Simulation summary

With r²SCAN, we obtain for ScFeC₂ [P4/nmm] a site magnetic moment (max.) of 2.14 μB, a saturation magnetization of 0.00 T, an absolute value of the spin polarization at EF of 0.0 % and an energy by which FM order is favored over the best competing order of -73 meV per magnetic atom.